{"compound": "AlB4N5", "space_group": "I-4", "system": "+1.5% biaxial strain in the (001) plane", "method": "r2SCAN meta-GGA", "unit-cell edge length a [Å]": 6.034, "unit-cell edge length c [Å]": 3.758, "volumetric mass density [g/cc]": 3.405, "average nearest-neighbor distance [Å]": 1.609, "minimum first-shell distance around B [Å]": 1.580, "largest B–ligand distance in the first coordination shell [Å]": 1.631}
{"compound": "GaAl4As5", "space_group": "Imm2", "method": "GFN1-xTB (tight binding)", "θD^el [K]": 309.5}
{"compound": "MgTiRhIn", "space_group": "F-43m", "method": "DFT (PBEsol)", "conduction-band effective mass [m0]": 1.20}
{"compound": "Cs6OS2", "space_group": "P-3m1", "method": "r2SCAN meta-GGA", "formation enthalpy [eV atom⁻¹]": -1.2}